We ran r²SCAN on interstitial N in vanadium aluminum carbide (space group P6_3/mmc, No. 194) (most favorable position, N surrounded by 3 Al and 2 V atoms) and found that its ħω_min of the three N normal modes (frozen host) is 62 meV, its N vibrational energy ħω (middle of three modes, frozen host lattice) is 79 meV and its highest vibrational mode energy ħω of N (host atoms fixed) is 79 meV.